Computed values

| formula | space group | method | result |
|---|---|---|---|
| Cr2GaC | R-3m | r²SCAN | chromium 3d occupation number per atom 5.0; mean energy of the filled chromium 3d states measured from the Fermi level -2.68 eV; gallium 4s occupation number per atom 1.1; mean energy of the filled gallium 4s states measured from the Fermi level -6.53 eV; gallium 4p occupation number per atom 2.2; mean energy of the filled gallium 4p states measured from the Fermi level -3.51 eV |
| Au2Er2Sn | P42/mnm, No. 136 | r²SCAN | G-modulus 40.9 GPa; Young's modulus of elasticity 107 GPa; Poisson's ratio ν 0.31; calculated density 12.5 g/cm^3; K 92.2 GPa; universal anisotropy index A^U 0.34 |
| Br8CsHfRb2 | P2/m, No. 10 | r2SCAN+rVV10 | theoretical fundamental gap including spin–orbit effects 0.00 eV |
| B2Eu2MnO6 | C2/m, No. 12 | r2SCAN+U | ⟨q_Bader⟩(Eu) 1.62 e; ⟨q_Bader⟩(Mn) 1.55 e; ⟨q_Bader⟩(B) 2.39 e; ⟨q_Bader⟩(O) -1.59 e |